GGA-PBEsol predicts that AgNi3In in P-1, No. 2 (remark: doubtful) has a density of states N(E) averaged over approximately E_F ± 0.2 eV of 1.010 states/eV per atom.